monoclinic BaYMnS4 [P2_1/m, monoclinic], neutral Mn on the Y site, supercell of 28 atoms | r²SCAN | average outward breathing displacement of the defect's nearest neighbours: -0.058 Å | largest displacement of a host atom: 0.721 Å